DFT results

BaVO₃ (Pm-3m, cubic) by PBE => volume per atom 12.5 Å³/atom
RbPb₂PBr₂ (P-6m2, hexagonal) by PET-MAD-S 1.6 (machine-learned potential) => ΔHf -0.97 eV per atom